Experimentally, unstrained La2O3 (P-3m1) has a band gap of 5.5 eV. With PBE0@PBE, we obtain for A-type lanthanum sesquioxide ((11-20) in-plane biaxial strain of +2%, no out-of-plane cell relaxation) a computed band gap Eg of 6.40 eV.